1. Rh in Fm-3m, vacancy-mediated migration of Ni, substituting for Rh, as a complex with a vacant Rh site: RPBE on r²SCAN geometries (remark: not checked against measurements) migration barrier (in all three dimensions) 1.51 eV, top of the highest hop in which the guest moves (above the lowest guest-vacancy pair) 1.10 eV, solute-vacancy binding energy (positive if they attract) 0.05 eV
2. fcc Ir in Fm-3m, Al migration by the vacancy mechanism, path: the lowest for long-range travel, on Ir's site, paired with a vacancy of Ir: r2SCAN meta-GGA migration barrier 2.39 eV